First-principles data

[HSE06+D3] monoclinic Bi2Sb2STe5 (P2/m, monoclinic), ultrathin sheet, 2 ML: cleavage energy = 0.26 J/m2
[GGA-PBEsol] orthorhombic BaAuAs (Cmcm, orthorhombic): calculated band gap = 0.00 eV
[LDA] rhombohedral ZrTi3Te8 (R-3m, rhombohedral), ultrathin sheet, 3 ML: cleavage energy = 0.22 J/m2
[PBEsol+D3(BJ)] monoclinic InSbSe (Cm, monoclinic), ultrathin sheet, 1L (remark: doubtful): ionization potential = 5.08 eV
[GGA-PBEsol] tetragonal Sc2MoGa5 (I4mm, tetragonal), (100) facet, film 15.3 angstroms in thickness: surface energy = 1.45 J/m2
[HISS] tetragonal WCrB2 (I41md, tetragonal), (110) facet, film 5.3 angstroms in thickness: density of states within about 0.4 eV of the Fermi level = 0.281 states/eV per atom
[r²SCAN] Au2CuIn (I4/mmm), (100) surface, 6.3 Å film: work function = 4.53 eV
[GGA-PBEsol] tetragonal Zr3RuFe2 (P4/mmm, tetragonal), (101) facet, film 9.0 angstroms in thickness: surface energy = 2.66 J/m2
[r²SCAN] tetragonal CuTiGe (I4/mmm, tetragonal), (100) facet, film 10.8 angstroms in thickness: mean distance to the nearest neighbour = 2.529 Å, distance between the film's outermost nuclei = 9.356 Å, shortest distance between two atoms = 2.492 Å
[BEEF-vdW] orthorhombic LaAuZn2 (Cmcm, orthorhombic), (001) facet, film 6.8 angstroms in thickness: density of states within about 0.2 eV of the Fermi level = 0.655 states/eV per atom
[N12] tetragonal Mg5Pt3 (I4/mcm, tetragonal), (101) facet, film 7.0 angstroms in thickness: work function = 3.39 eV
[SevenNet-0+D3(BJ) (machine-learned potential)] monoclinic K2Cd2F2BrCl3 (Pm, monoclinic): bulk modulus = 18 GPa
[HSE] monoclinic Pb7SnS4Se4 (P2/m, monoclinic), point defect Se_S^{×} (site 2 of 3), 32-atom host supercell: calculated widest gap near the Fermi level = 0.335 eV, calculated gap between filled and empty levels = 0.335 eV
[HSE] GaAl2B2As5 (R3m), (11-20) surface, 3.8 Å film: electron affinity = 4.09 eV
[r2SCAN+D3(BJ)] TeAsI (P21/m), sheet, 1 layer: calculated band gap = 1.31 eV
[optB88-vdW] tetragonal W3MoGe4Si4 (P4mm, tetragonal), point defect V_Mo^{×}, 48-atom host supercell: density of states within about 0.4 eV of the Fermi level = 0.216 states/eV per atom
[HSE] hexagonal LaPdNi3B (P6/mmm, hexagonal), point defect V_La^{×} (18-fold site), 36-atom host supercell, chemical potentials taken from the elemental phases (remark: doubtful: it includes the strain energy of another functional's geometry): formation energy = 2.63 eV
[MVS] tetragonal MgMnSe2O8 (I-4m2, tetragonal): calculated widest gap near the Fermi level = 2.405 eV, calculated gap between filled and empty levels = 2.405 eV
[r²SCAN] Sc3Rh2Ag (P4/mmm), (110) surface, 9.0 Å film: density of states within about 0.2 eV of the Fermi level = 0.633 states/eV per atom
[RS-DDH] monoclinic Cs2LaBiSe4 (P2/m, monoclinic): calculated widest gap near the Fermi level = 2.546 eV, calculated gap between filled and empty levels = 2.546 eV
[v2-sregTM] theta-CuGa2: density of states within about 0.4 eV of the Fermi level = 0.261 states/eV per atom
[LDA] Ni3B (Cmcm), (100) surface, 4.1 Å film: calculated band gap = 0.00 eV [experiment: bulk Ni3B (Pnma): band gap = 0 eV (a metal, no gap)]
[GGA-PBEsol] tetragonal TaNbRh6 (P4/mmm, tetragonal): volume = 14.2 Å³/atom
[AM05] orthorhombic Nb2Pd4InGa (Pmmm, orthorhombic): density of states within about 0.4 eV of the Fermi level = 0.665 states/eV per atom
[PET-MAD-S 1.6 (machine-learned potential)] tetragonal PtCu8 (I4/mmm, tetragonal), (001) facet, film 7.3 angstroms in thickness: surface energy = 1.79 J/m2
[HSE] tetragonal Nb2Cr (I4/mmm, tetragonal), point defect B_i^{×}, Nb-rich case, periodic cell with 27 atoms (remark: doubtful: it includes the strain energy of another functional's geometry): formation energy = 0.35 eV
[HISS] orthorhombic Mg2Pd3Cu3 (Pmmm, orthorhombic): density of states within about 0.4 eV of the Fermi level = 0.171 states/eV per atom
[r²SCAN] tetragonal Sc2RuPd (P4/mmm, tetragonal): density of states within about 0.2 eV of the Fermi level = 0.275 states/eV per atom, mean Fermi velocity = 5.478 10⁵ m/s
[HISS] tetragonal Hf3ZrC4 (P4/mmm, tetragonal): density of states within about 0.2 eV of the Fermi level = 0.086 states/eV per atom
[rev-vdW-DF2] Ba4As (Pm-3m): density of states within about 0.4 eV of the Fermi level = 1.145 states/eV per atom, shear modulus (Hill average) = 7.67 GPa, Young's modulus (Hill average) = 20.00 GPa, elastic constant C11 = 38.61 GPa, elastic constant C12 = 6.23 GPa, elastic constant C44 = 4.41 GPa
[rVV10] Nb2WSi2 (P4/mbm), (100) surface, 9.8 Å film (remark: doubtful: it includes the strain energy of another functional's geometry): surface energy = 2.44 J/m2
[HSE12s] orthorhombic Pd6Au5Al (Immm, orthorhombic), point defect V_Au^{×} (site 2 of 3), 24-atom host supercell: density of states within about 0.4 eV of the Fermi level = 0.234 states/eV per atom